* amorphous InGaZnO_x (In/Ga/Zn molar ratio 1/1/4), Zn atom (bonded to 4 O; 3.34 Å from the defect) at an O vacancy (charge 0; the missing O was bonded to 4 Zn; nearest metals Zn at 1.5 Å, Zn at 1.8 Å, Zn at 1.9 Å, Zn at 3.2 Å and Zn at 3.3 Å): LAK on r2SCAN geometries (remark: such values missed their lab check; a learned potential made the glass) zinc-67 quadrupolar coupling C_Q -34.8 MHz
* amorphous InGaZnO_x (In/Ga/Zn molar ratio 2/1/1), Zn atom (bonded to 3 O; to 4 O without the defect; 2.53 Å from the defect) at interstitial H (charge -1; as a hydroxyl; nearest metals Zn at 2.5 Å, Zn at 2.6 Å, In at 2.6 Å, In at 2.8 Å and Ga at 2.8 Å): r2SCAN (remark: such values missed their lab check; a learned potential made the glass; metals trap two of the electrons, and in HSE06 such forms are almost never as stable as charge +1; includes a lasting rearrangement of the glass) zinc-67 quadrupolar coupling C_Q -19.2 MHz, asymmetry ηQ of the quadrupole coupling tensor 0.30